| compound | symmetry | system | functional | mean atomic volume [Å³ per atom] |
|---|---|---|---|---|
| La$_{2}$O$_{2}$Y | I4/mmm | +2.4% uniaxial deformation along [100] | PET-MAD-S 1.6 (machine-learned potential) | 28 |
| CGaHf$_{2}$ | R3m | pressurized to 8 GPa | HSE06 | 16 |
| Au$_{2}$GeP$_{4}$Sn | I$\bar{4}$2m | - | rMS-RPBEl | 22 |
| YB6 | Pm-3m | - | r2SCAN | 10 |